CuBiO3 [P21/c], (001) surface, 8.4 Å film by MACE-MPA-0 (machine-learned potential) → surface energy 0.3 J/m2